Simulation summary

HoCo2Ga3 (Cmcm, no. 63) was studied in r²SCAN (remark: 4f moments left out), where its total magnetic moment per atom equals 0.0 μB/atom.
tetragonal Zr$_{3}$Ga (I$\bar{4}$, No. 82) (spin polarization neglected) was studied in r²SCAN, where its calculated bandgap energy equals 0.0 eV.
Within GGA-PBEsol, orthorhombic YZr$_{4}$N$_{6}$ (Cmcm, No. 63) is found to have a crystal density of 6.51 g/cm^3, a signed distance to the hull of all other phases (positive above) of -21 meV atom⁻¹ and a DOS(E$_{F}$) of 0.11 per eV per atom.
K2CuTaSe4 (Fddd) was studied in a fit to the RPA's screening (on r2SCAN's bands), where its inverse screening length μ equals 1.17 Å⁻¹.